Calculated properties

crystal; symmetry; system; functional; remark; result
intermetallic Ta3Ga4; Immm; -; PET-OMAD-S (machine-learned potential); -; volume per atom 16 Å3/atom
hafnium molybdenum nitride (HfMo2N); Cmmm; -; BLYP; -; formation enthalpy -0.4 eV per atom
intermetallic LaAuGa6; P4/mmm; -; DFT-HSE06; -; volume per atom 20 Å3/atom
AgCd2GaSe2S2; Fmm2; -; DFT-r2SCAN; -; mean Se–neighbor distance (4 nearest neighbors) 2.589 Å
cesium lead bromide (CsPbBr3); Cmcm; (010) plane strained biaxially by +3.6%, remaining dimensions unchanged; HISS+SOC; -; calculated smallest valence-to-conduction band gap at the same k-point 3.137 eV
Cs2Na2TiTe4; C222; -; DFT (LDA); doubtful; "average high-frequency dielectric constant 4.512; directionally averaged long-wavelength refractive index 2.124"
niobium cadmium chloride (Nb2CdCl6); C2/m; -; r2SCAN+D3(BJ); -; density of states N(E) averaged over approximately E_F ± 0.2 eV 0.221 states/eV per atom
cadmium cobalt tin selenide (CdCoSnSe4); I-4; -; DFT-PBEsol; "not the ground state; without LO-TO splitting"; highest phonon wavenumber at q = 0 (without LO–TO splitting) 250 cm⁻¹
tantalum tungsten titanium carbide (TaWTiC3); R3; -; vdW-DF2; -; volume per atom 12 Å3/atom
barium lead tungsten oxide (BaPbWO6); P312; pressurized to 2 GPa; DFT-PBEsol; -; calculated band gap 1.4 eV
RbLaIn2I6; R3; -; DFT-PBEsol; -; "lowest Γ-point phonon frequency excluding acoustic modes (imaginary reported as negative) 22.13 cm⁻¹; average high-frequency dielectric constant 4.652; directionally averaged long-wavelength refractive index 2.157"
tin silicide (Sn7Si); R3m; -; DFT-r2SCAN; -; lowest Γ-point phonon frequency excluding acoustic modes (imaginary reported as negative) 31.50 cm⁻¹
silver thallium aluminum selenide (AgTl4AlSe8); P-42m; keeping the AgIn4AlSe8 lattice; DFT-r2SCAN; -; "average distance from each atom to its closest neighbor 2.546 Å; average nearest-neighbor distance at the 4-coordinate Tl site 2.675 Å"
GeTiO3; R-3; -; DFT-r2SCAN; doubtful; lattice parameter c 20.03 Å
SbB4P3As2; R3m; pressurized to 6 GPa; vdW-DF2; -; density of states N(E) averaged over approximately E_F ± 0.2 eV 0.111 states/eV per atom
intermetallic Ta2Co2Ir3Rh; Fmmm; -; DFT-PBEsol; -; formation enthalpy -0.5 eV per atom
barium ruthenium zinc oxide (Ba2RuZnO6); Fm-3m; uniaxially strained by +1% along [111]; DFT (LDA); not the ground state; "density of states N(E) averaged over approximately E_F ± 0.2 eV 0.597 states/eV per atom; spin polarization near the Fermi level 65.17 %; max. atomic spin moment m_s 1.065 μ_B"
SrHgAsH; P3m1; -; DFT-PBEsol; -; "C13 26.95 GPa; C33 56.77 GPa; C44 32.24 GPa; Voigt-Reuss-Hill Poisson ratio ν_VRH 0.255; polycrystalline longitudinal sound velocity 3.470 km/s; aggregate shear-wave velocity V_S 1.990 km/s"
intermetallic Ta8Cd; I4/mmm; -; DFT-PBEsol; -; bulk modulus B 193 GPa
Ba3Sr3S2Se4; C2; -; DFT-PBEsol; -; "directionally averaged hole effective mass (harmonic mean) 0.520 m_0; Voigt–Reuss–Hill shear modulus 26.47 GPa; E_Hill 66.25 GPa; maximum zone-centre vibrational frequency of the computational cell 197.3 cm⁻¹; ΔE_mix vs. Immm Ba3SSe2 and Immm Sr3SSe2 14.25 meV per atom; Voigt-Reuss-Hill Poisson ratio ν_VRH 0.252"
rubidium copper sulfide (RbCuS); P63/mmc; -; HSE03; -; bulk modulus B 41 GPa
MgNa2SiSe4; I-42m; keeping the MgAg2SiSe4 lattice; HISS+SOC; -; calculated band gap 3.4 eV
Hf4ZnAlC2; P-6m2; -; DFT (LDA); -; density of states N(E) averaged over approximately E_F ± 0.2 eV 0.567 states/eV per atom
intermetallic Nb5Ag; Cmmm; uniaxially strained by -1.5% along [100]; DFT-r2SCAN; -; "density of states N(E) averaged over approximately E_F ± 0.2 eV 0.936 states/eV per atom; elastic strain energy 1.723 meV per atom; uniaxial stress (+ tensile, − compressive) -2.018 GPa"
intermetallic RuCuZnSn; F-43m; -; MACE-MPA-0 (machine-learned potential); -; formation enthalpy 0.0 eV per atom
Zn6SSe4Te; P3m1; -; vdW-DF-C09; -; volume per atom 23 Å3/atom
Li2CdSiS3Te; Cm; -; DFT (LDA); doubtful: it includes the strain energy of another functional's geometry; formation enthalpy -0.9 eV per atom
RbMgAs3O6; R3; -; DFT-HSE06; -; calculated band gap 5.0 eV
InGaAlSb3; Imm2; -; DFT-PBEsol; -; calculated band gap 0.2 eV
stannite-type Cu2HgSnTe4; -; -; DFT (LDA); -; lowest Γ-point phonon frequency excluding acoustic modes (imaginary reported as negative) 39.25 cm⁻¹
BeOsGe; I4mm; -; DFT-PBEsol; -; bulk modulus B 232 GPa
intermetallic Lu3AgGa2; P4/mmm; -; DFT-PBEsol; without LO-TO splitting; highest phonon wavenumber at q = 0 (without LO–TO splitting) 146 cm⁻¹